DFT results

Formula, Symmetry, Case, Functional, Remark, Result
1T-titanium diselenide, "P-3m1, #164", -, rev-vdW-DF2, -, formation energy -1.15 eV/atom
Li2CuGe, "F-43m, #216", -, r²SCAN+rVV10, -, bulk modulus 70 GPa
Pr3AsBr3, "I4_132, #214", -, r²SCAN+rVV10, -, density 5.73 g/cm³; energy above competing phases -16 meV/atom; states at Fermi level 0.39 per eV per atom
KMgSbTe3, "P2_1/m, #11", -, r²SCAN+rVV10, -, net magnetic moment 0.00 μB/atom
η-Hf3N2 (01-18) surface, -, -, r²SCAN+rVV10, -, work function 2.85 eV
YBi7In8O24, P1, -, r²SCANh, -, computed band gap with spin-orbit coupling 3.65 eV; density 8.59 g/cm³; energy above competing phases 48 meV/atom
Sc4SbS3, R-3m, -, DFT (r2SCAN), -, formation energy -1.82 eV/atom
Mn2TeO6, "P4_2/mnm, #136", -, r²SCAN+rVV10, -, largest atomic moment 3.31 μB; magnetisation 0.00 T; lead of parallel spins over the best other order -36 meV per magnetic atom
YRhO3 (111) surface, "Pnma, #62", -, r²SCAN+rVV10, may be polar, surface energy 2.27 J/m2
Zr2ZnN (010) surface, "Cmcm, #63", slab: large, DFT (r2SCAN), -, adsorption energy of H by r2SCAN -0.83 eV
Cd3BeTe4, "P-43m, #215", start: HSE06, G0W0 from HSE06 with spin-orbit coupling, -, computed band gap 2.27 eV
InGa2AlO6, "Pna2_1, #33", -, DFT (r2SCAN), -, computed band gap 3.09 eV
Sr3Al2O6, R-3c, -, DFT (r2SCAN), -, shear modulus 48 GPa; Young's modulus 125 GPa
HfMn3, "P3m1, #156", -, DFT (r2SCAN), -, computed band gap 0.00 eV
Ca2PdZn2, "Immm, #71", -, r²SCAN+rVV10, -, density 4.91 g/cm³; energy above competing phases 22 meV/atom; cohesive energy 2.91 eV/atom; states at Fermi level 0.54 per eV per atom
ilmenite-type manganese metagermanate, "R-3, #148", -, r²SCAN+U, -, formation energy -2.00 eV/atom
Zr2MoO6, P-1, neutral Mo vacancy, r²SCAN+U, -, change of the net moment by a vacancy -6 μB
ZrNb2Fe9 (01-18) surface, "R-3m, #166", -, DFT (r2SCAN), -, surface energy 2.47 J/m2
Tl3F5, "Pnma, #62", -, DFT (r2SCAN), -, volume 17.5 Å³/atom
W2AlB2, "Cmmm, #65", -, DFT (r2SCAN), -, net magnetic moment 0.00 μB/atom
Ti6PtSb (201) surface, "Pm-3, #200", -, DFT (PBEsol), -, surface energy 2.16 J/m2
Ba6PtAu (10-10) surface, "P-31c, #163", -, RPBE, "on (10−10), next to Ba", barrier to splitting gaseous N2 in RPBE 0.61 eV; barrier to splitting adsorbed N2 in RPBE 1.74 eV; transition-state energy for splitting N2 in RPBE 0.61 eV; energy of N2's fragments side by side in RPBE -0.73 eV
Pd4Zn (01-18) surface, "R-3m, #166", -, r²SCAN+rVV10, -, work function 4.96 eV
Th5SiSe5, C2/m, -, DFT (r2SCAN), -, shear modulus 36 GPa; Young's modulus 94 GPa